First-principles data

PBE0-D3(BJ)/SMD//B3LYP-D4 predicts that W–O bond cleavage in WO2(OH)-OWO2OH (a cluster model of WO3) by H2O2 in aqueous solution with the reagent's O–O bond left intact (3 further explicit waters, etchant at 1 mol/L, an alternative to the lowest path found, a path on which the metal first binds the new group) (remark: this method missed its lab check; the metal has fewer neighbors than in many solids, so may react far more easily than its film; the metal may hold too few waters; ωB97M-V's barriers on metals are below measured ones; forms with a further bridge, which can be much lower, were left out) has a largest free energy barrier at 25 °C measured from the reactants or any preceding minimum of 67.3 kJ mol⁻¹.